{"compound": "trigonal GaBAs2", "space_group": "#156", "method": "HSE06", "computed band gap [eV]": 0.72}
{"compound": "rhombohedral antimony monophosphide", "space_group": "#160", "method": "rVV10", "computed band gap [eV]": 0.00}
{"compound": "(110)-oriented tetragonal InFeHf2 surface", "space_group": "#123", "system": "10.7 Å slab", "method": "WC", "computed band gap [eV]": 0.00}
{"compound": "Sn4SSeTe2", "space_group": "P4mm", "method": "rMS-RPBEl", "computed band gap [eV]": 0.00}
{"compound": "monoclinic ZrSc5Sb6", "space_group": "#12", "method": "HSE06", "computed band gap [eV]": 0.00}
{"compound": "(110)-oriented orthorhombic Au6PdMg surface", "space_group": "#69", "system": "9.3 Å slab", "method": "r2SCAN", "computed band gap [eV]": 0.00}
{"compound": "(11-20)-oriented rhombohedral Zn3BeSe4 surface", "space_group": "#160", "system": "3.9 Å slab", "method": "r2SCAN", "computed band gap [eV]": 3.27}
{"compound": "orthorhombic AuPt2Ca3", "space_group": "#65", "method": "r2SCAN-L", "computed band gap [eV]": 0.00}
{"compound": "(110)-oriented tetragonal AlCo4Ti5 surface", "space_group": "#123", "system": "8.1 Å slab", "method": "PBEsol", "computed band gap [eV]": 0.00}
{"compound": "(10-10)-oriented hexagonal Al2Sc surface", "space_group": "#194", "system": "9.2 Å slab", "measured": "bulk Al2Sc (C15 (Cu2Mg type), Fd-3m): band gap = 0 eV (a metal, no gap)", "method": "r2SCAN", "computed band gap [eV]": 0.00}
{"compound": "cubic CoLaSrH6", "space_group": "#216", "method": "PBEsol", "computed band gap [eV]": 0.00}
{"compound": "orthorhombic PdLaAs", "space_group": "#63", "method": "HSE06", "computed band gap [eV]": 0.00}
{"compound": "rhombohedral Sn2HfMg", "space_group": "#166", "method": "HSE12", "computed band gap [eV]": 0.00}
{"compound": "CoAuIn2Sb2", "system": "(11-20)-oriented film, thickness: approx. 9 Å, indexing: ordered cell, substitution: Sn for outermost In", "method": "rev-vdW-DF2", "computed band gap [eV]": 0.00}
{"compound": "(100)-oriented Fe3C-type Pt3Si surface", "system": "13.8 Å slab", "method": "HSEsol", "computed band gap [eV]": 0.00}
{"compound": "HfNb2Sb", "space_group": "Cmcm", "system": "(001) surface, 7.1 Å film", "method": "HISS", "computed band gap [eV]": 0.00}
{"compound": "monoclinic TaHf2Se6", "space_group": "#12", "method": "rev-vdW-DF2", "computed band gap [eV]": 0.00}
{"compound": "tetragonal SnPb4Se2Te3", "space_group": "#107", "method": "HSEsol", "computed band gap [eV]": 0.40}
{"compound": "(100)-oriented orthorhombic Sn2GeSi surface", "space_group": "#40", "system": "H-terminated 8.5 Å slab", "method": "PBEsol", "computed band gap [eV]": 0.82}
{"compound": "(100)-oriented orthorhombic BiAlO4 surface", "space_group": "#65", "system": "9.7 Å slab", "method": "PBEsol", "computed band gap [eV]": 0.00}
{"compound": "(010)-oriented monoclinic RhSc2GeSi surface", "space_group": "#12", "system": "8.0 Å slab", "method": "HSE06", "computed band gap [eV]": 0.00}
{"compound": "(11-20)-oriented trigonal RhNaS2 surface", "space_group": "#164", "system": "5.4 Å slab", "method": "HSE06", "computed band gap [eV]": 0.26}
{"compound": "monoclinic Fe2La2CSi2", "space_group": "#12", "method": "HISS", "computed band gap [eV]": 0.00}
{"compound": "cerium dicarbide", "system": "(110)-oriented film, thickness ~10 Å, Sr replacing the outermost Ce atoms", "method": "r2SCAN", "computed band gap [eV]": 0.00}